amorphous InGaZnO4 (cooled at 270 K/ps), O atom (neighbours Ga at 1.96 Å (which has 4 O), Zn at 2.04 Å (4 O), Zn at 2.05 Å (4 O), In at 2.12 Å (5 O); 2.32 Å from the defect) at an O vacancy (charge +2; the missing O was bonded to 2 In and 1 Zn; nearest metals Zn at 2.0 Å, In at 2.5 Å, In at 2.6 Å, Zn at 2.8 Å and Zn at 3.0 Å), 1 eV broadening, energy scale calibrated to ZnO's measured peak
functional: r²SCAN with half a core hole
remark: such values missed their lab check; a learned potential made the glass; includes a lasting rearrangement of the glass
photon energy at which the O K-edge absorption cross section first reaches 0.25 Mb: 532.22 eV
center of mass of the O K-edge XAS spectrum between 528 and 548 eV: 538.43 eV
O K-edge NEXAFS peak energy (sole peak): 537.7 eV